heavily doped AlAs (F-43m) with 1.56% substitution of Al by C ([C] = 3.4×10²⁰ cm⁻³), neutral dopants in a periodic supercell, undoped r2SCAN lattice parameters, without SOC | TASK on r2SCAN geometries (remark: not checked against measurements) | CBM weight on C: 4.1 % | CBM exchange splitting ΔEex (minority − majority): 0.037 eV
AlAs (F-43m) with C on 6.25% of the Al sites (1.4×10²¹ cm⁻³), periodic array of neutral dopants, at the undoped r2SCAN lattice, no spin-orbit coupling | TASK on r2SCAN geometries (remark: not checked against measurements) | CBM weight on C: 9.3 % | CBM exchange splitting ΔEex (minority − majority): 0.107 eV